Calculated properties

compound; symmetry; system; functional; remark; result; experiment
TaVN; P3m1, trigonal; -; AM05; -; "density of states within about 0.2 eV of the Fermi energy 0.460 states/eV per atom; avg. Fermi velocity v_F 4.802 10⁵ m/s"; -
B2 MgAg; Pm-3m; -; LDA; -; "density of states within about 0.2 eV of the Fermi energy 0.280 states/eV per atom; avg. Fermi velocity v_F 12.74 10⁵ m/s; orientationally averaged unscreened plasma frequency 8.533 eV; (ρλ)_avg over directions 9.077 10⁻¹⁶ Ω m²"; -
B2 RuAl; Pm-3m; -; GGA-PBEsol; -; "density of states within about 0.2 eV of the Fermi energy 0.772 states/eV per atom; avg. Fermi velocity v_F 5.696 10⁵ m/s; orientationally averaged unscreened plasma frequency 7.838 eV; (ρλ)_avg over directions 5.577 10⁻¹⁶ Ω m²"; -
Ta2W3; R-3m, rhombohedral; -; LDA (VWN); -; density of states within about 0.2 eV of the Fermi energy 0.409 states/eV per atom; -
MoTaW2; P4/mmm, tetragonal; -; GGA-PBEsol; -; "density of states within about 0.2 eV of the Fermi energy 0.381 states/eV per atom; avg. Fermi velocity v_F 7.882 10⁵ m/s; arithmetic mean of the Voigt and Reuss shear moduli 127.3 GPa; Hill-averaged Young's modulus 332.6 GPa; C11 450.6 GPa; C12 225.1 GPa"; -
LiGaAs; P63/mmc, hexagonal; -; r²SCAN; doubtful; density of states within about 0.2 eV of the Fermi energy 0.179 states/eV per atom; -
LaIn3; Pm-3m, cubic; +4.5% uniaxial strain along [110]; GGA-PBEsol; -; "density of states within about 0.2 eV of the Fermi energy 0.519 states/eV per atom; orientationally averaged unscreened plasma frequency 5.591 eV; (ρλ)_avg over directions 13.14 10⁻¹⁶ Ω m²; σ (uniaxial, tension positive) 3.074 GPa"; -
Rb; Im-3m; +1.6% biaxial strain in the (001) plane, other dimensions held; GGA-PBEsol; -; "density of states within about 0.2 eV of the Fermi energy 0.897 states/eV per atom; avg. Fermi velocity v_F 7.335 10⁵ m/s; orientationally averaged unscreened plasma frequency 3.751 eV; in-plane Drude plasma frequency 3.756 eV; c-axis Drude plasma frequency 3.742 eV; (ρλ)_avg over directions 25.53 10⁻¹⁶ Ω m²"; unstrained Rb (Im-3m): plasma energy = 3.65 eV (from optical plasma edge, core polarisation neglected)